Calculated properties

monoclinic thallium lead indium chloride (TlPb2InCl8) (space group #10)
functional: r2SCAN+rVV10
energy separation ΔE to the next valence band: 0.37 eV

trigonal intermetallic Ba6PdPtIn (space group #149)
functional: r2SCAN
absorption cross section per particle volume (C_abs/V) for a small sphere immersed in water, 400 to 700 nm: 42 μm²/μm³
absorption cross section per particle volume (C_abs/V) for a small sphere immersed in water, 700 to 1350 nm: 8.8 μm²/μm³